DFT results

clean p(2×2)-reconstructed Si(100) surface with asymmetric (buckled) dimers after uptake of 13.5 Br atoms/nm², removal of one surface atom as SiBr3(g), 1.18 nm² surface cell
functional: RPBE//r2SCAN+rVV10
remark: not checked against measurements; a rebuilt layer, which a real surface needn't reach; an upper bound
energy required for removal at the least strongly held site found, any ligands being taken from the surface: 0.80 eV